DFT results

When HgCdS2 in I-42d is calculated with r2SCAN+rVV10, the cell volume per atom is 25 A^3/atom. When SnTi2CaO6 in Pmc2_1, orthorhombic is calculated with r2SCAN, the cell volume per atom is 12 A^3/atom.